Simulation summary

DD-r2SCAN gives the complex formed by a B substitutional and interstitial Li in elemental silicon-I (energetically preferred configuration in each charge state) a relaxation volume (charge 0) of -11.3 Å³, a slope of the formation energy with tensile biaxial strain in the (001) plane (charge 0) of 88 meV/%, a slope of the formation energy with tensile strain under uniaxial stress along [110] (charge 0, minimum over orientations) of 34 meV/% and a slope of the formation energy with tensile strain under uniaxial stress along [110] (charge 0, maximum over orientations) of 49 meV/%.

r2SCAN gives the complex formed by Zn-site Ti and a vacancy on the Zn sublattice in wurtzite zinc(II) oxide (No. 186) (at the global minimum of its migration energy profile) (remark: a rival form or path lies close; not checked against measurements) a relaxation volume (charge 0) of 2.7 Å³.